{"formula": "VP5O15", "sg": "No. 11", "xc": "r2SCAN+rVV10", "C44 [GPa]": 5.0, "C55 [GPa]": 14.6, "C66 [GPa]": 27.1, "C15 [GPa]": -8.2, "C25 [GPa]": -0.5, "C35 [GPa]": 7.1}
{"formula": "Cr2O(PO4)", "sg": "No. 15", "xc": "r2SCAN+U", "C46 [GPa]": -8.7}
{"formula": "Tm5Ir2", "sg": "No. 15", "xc": "r2SCAN", "C44 [GPa]": 39.5, "C55 [GPa]": 38.5, "C66 [GPa]": 18.5, "C15 [GPa]": 2.0, "C25 [GPa]": -3.9, "C35 [GPa]": 0.0}
{"formula": "Ba2FeAs2O6", "sg": "No. 12", "xc": "r2SCAN+U", "C46 [GPa]": 0.8}